Compound	Symmetry	Functional	Result
fresnoite-type barium titanium germanate	P4bm, #100	r2SCAN shifted to the HSE06 gap	refractive index at long wavelengths 1.80; electronic permittivity 3.22; refractive index at 589 nm 1.82; birefringence at long wavelengths 0.071; birefringence at 589 nm 0.074; Abbe number 43
Hf4Pd15Au	P4/mmm	r2SCAN	electrons per atom (filled shells, Hf 5d) 2.7; band centre from the Fermi level (filled shells, Hf 5d) -3.40 eV; electrons per atom (filled shells, Pd 4d) 9.3; band centre from the Fermi level (filled shells, Pd 4d) -3.16 eV; electrons per atom (filled shells, Au 5d) 9.7; band centre from the Fermi level (filled shells, Au 5d) -3.89 eV
Ca3(BO3)As	P6_3/mmc, #194	r2SCAN	electron effective mass 0.49 electron masses
La2IrInC	P4/mmm, #123	r2SCAN	computed band gap with spin-orbit coupling 0.00 eV
Sc5AlSb2	I4/mcm	r2SCAN	field gradient Vzz (Al) 1.89 ×10²¹ V/m²; field gradient's asymmetry (Al) 0.00; quadrupole coupling size (Al) 6.71 MHz; highest NQR line (Al) 2.01 MHz; field gradient Vzz (Sb) -11.3 ×10²¹ V/m²; field gradient's asymmetry (Sb) 0.87
Rb2CaZnAs2	Ibam, #72	r2SCAN+rVV10 shifted to the HSE06 gap	refractive index at long wavelengths 2.64; electronic permittivity 6.98; refractive index at 589 nm 3.20; birefringence at long wavelengths 0.174; birefringence at 589 nm 0.161; onset of direct absorption at 1 per μm 1.87 eV
La4Ir2Te	R-3m, #166	r2SCAN+rVV10	unscreened plasma energy of free electrons 1.47 eV; least unscreened plasma energy over polarisations 1.10 eV; lowest plasmon 12.56 eV; sunlight absorbed by an opaque piece 52 %; daylight through a 10 nm film 47 %; width of hyperbolic range 0.00 eV
Au4Zn2In	Cmcm	r2SCAN	states at the Fermi level 0.26 per eV per atom